Calculated properties

Within r2SCAN meta-GGA, a Si vacancy with 3 N in place of 3 C beside it near the interface of SiO2 on the polar faces of 4H-SiC (3.2 Å deep in 4H-SiC, interface 1, Si-face (0001) 4H-SiC/SiO2) (remark: one site in one model; not checked against measurements) is found to have a passivation reaction energy (negative if exothermic) exchanging atoms with N2 molecules and graphite (Fermi level at mid-gap of 4H-SiC) of -9.38 eV.